pair of bare Mo(110) and, as its reference, amorphous Ta₂O₅ with 4.7 OH/nm², initial uptake of tetrakis(dimethylamido)molybdenum with no inhibitor, precursor at 10 Pa by transition-state theory on optB88-vdW//r2SCAN+rVV10 (no better than guessing on published processes) (remark: r2SCAN+rVV10 missed its lab check on sticking probabilities; first steps on ideal surfaces, not a film's selectivity; one patch of a glass that a learned potential made; the slab has a lower form; this approach missed its lab check on selectivity; uptake on Mo(110) may be too high) => log10(R_Mo(110)/R_Ta₂O₅) for uptake at 150 °C 0.0, log10(R_Mo(110)/R_Ta₂O₅) for uptake at 250 °C 0.1, log10(R_Mo(110)/R_Ta₂O₅) for uptake at 350 °C 0.5